Crystal, Space group, System, Functional, Remark, Energy of formation [eV]
ordered CdSe0.625Te0.375, "P3m1, No. 156", "neutral vacant Cd site (VCd) (site 2 of 8), 48-atom simulation cell, with respect to the elemental phases", DFT-r2SCAN, -, 2.6
Ba2O6TaTi, "Fm-3m, No. 225", "neutral Ta on the Ti site (TaTi), 40-atom simulation cell, with respect to the elemental phases", DFT-PBEsol, doubtful, 1.5
AlSi2Y, "P-3m1, No. 164", "neutral vacant Si site (VSi) (4-fold site), 32-atom simulation cell, with respect to the elemental phases", DFT-r2SCAN, doubtful, 1.6
Ni12Zr, "I4/mmm, No. 139", "neutral Zr on the Ni site (ZrNi) (10-fold site), 26-site supercell, μ_Zr at the Zr-rich limit", DFT-r2SCAN, -, 0.6
CaInMg, "I4/mmm, No. 139", "neutral interstitial H atom (H_i), 30-atom simulation cell, with respect to the elemental phases", DFT-PBEsol, -, -0.3
Ag6Pt7, "R-3m, No. 166", "neutral vacant Ag site (VAg) (16-fold site), 52-site supercell, μ_Ag at the Ag-rich limit", vdW-DF-cx, doubtful: it includes the strain energy of another functional's geometry, 1.6
P5Sb, "Cm, No. 8", "neutral vacant P site (VP) (site 2 of 5), 60-site supercell, μ_Sb at the Sb-rich limit", r2SCAN+D3(BJ), -, 1.4
PPd2, "P31m, No. 157", "neutral interstitial H atom (H_i), 27-site supercell, μ_P at the P-rich limit", DFT-r2SCAN, -, 0.6
As5Ga2In4P, "Pmm2, No. 25", "neutral vacant As site (VAs) (site 2 of 5), 24-atom simulation cell, with respect to the elemental phases", r2SCAN+rVV10, -, 2.8
Ga3In5Se5Te3, "P1, No. 1", "neutral vacant Se site (VSe) (site 2 of 5), 32-atom simulation cell, with respect to the elemental phases", r2SCAN+D4, -, 2.8
CaIrLaSr2, "P4/mmm, No. 123", "neutral vacant Ir site (VIr), 30-atom simulation cell, with respect to the elemental phases", PET-MAD-S 1.6 (machine-learned potential), -, 1.2
CScSeY, "R3m, No. 160", "neutral interstitial Xe atom (Xe_i), 64-atom simulation cell, with respect to the elemental phases", r2SCAN+SOC, doubtful: it includes the strain energy of another functional's geometry, 9.3
O6TaTiV2, "R3, No. 146", "neutral Ti on the vanadium site (Ti_V) (site 2 of 2), 40-atom simulation cell, with respect to the elemental phases", r2SCAN+D3(BJ)-ATM, doubtful, -1.1
Bi3Mg8Pt2, "Cmmm, No. 65", "neutral vacant Bi site (VBi) (11-fold site), 26-atom simulation cell, with respect to the elemental phases", revTPSS, doubtful: it includes the strain energy of another functional's geometry, 1.4
Ni3Pt, "Cmmm, No. 65", "neutral interstitial H atom (H_i), 32-site supercell, μ_Ni at the Ni-rich limit", r2SCAN+rVV10, doubtful: it includes the strain energy of another functional's geometry, 0.4
CGaNb2, "R3m, No. 160", "neutral vacant Nb site (VNb) (site 1 of 2), 28-atom simulation cell, with respect to the elemental phases", DFT-r2SCAN, -, 3.6
TiRh2Si, I4/mmm, "neutral Si vacancy, 32-atom cell, from the pure elements", r2SCAN+rVV10, -, 2.2
Ag3Se4V, "P-43m, No. 215", "neutral interstitial Ag (Ag_i), 32-atom simulation cell, with respect to the elemental phases", r2SCAN+D3(BJ), -, 0.6
BaGa6Ni4, "P-6m2, No. 187", "neutral Ba on the Ga site (BaGa) (11-fold site), 33-atom simulation cell, with respect to the elemental phases", r2SCAN+rVV10, -, 2.8
CaPS3, -, "neutral S-on-P antisite in a sheet, 40-atom cell, from the pure elements", DFT (LDA), doubtful: it includes the strain energy of another functional's geometry, 2.6
Cs2NaAsBr6, Fm-3m, "neutral Na interstitial, 30-atom cell, from the pure elements", DFT-PBEsol, -, -0.1
Ti5Si3N, P63/mcm, "neutral N-on-Si antisite, 36-atom cell, from the pure elements", DFT-HSE06, doubtful: it includes the strain energy of another functional's geometry, 1.6
Mg4Y5Ag, P4/mmm, "neutral Y vacancy (site 2 of 3), 40-atom cell, from the pure elements", r2SCAN+D3(BJ)-ATM, -, 2.0
Sr4SSe3, P2/c, "neutral Sr vacancy (next to 1 S and 5 Se), 32-atom cell, from the pure elements", DFT-PBEsol, -, 7.0